r2SCAN predicts that TaFeGe (Pnma) has a D<sub>calc</sub> of 11.80 g/cc, a formation energy ΔE<sub>cp</sub> relative to the most competing phases of -19 meV/atom, a cohesive energy of 5.75 eV/atom and a density of states at the Fermi level of 0.44 per eV per atom.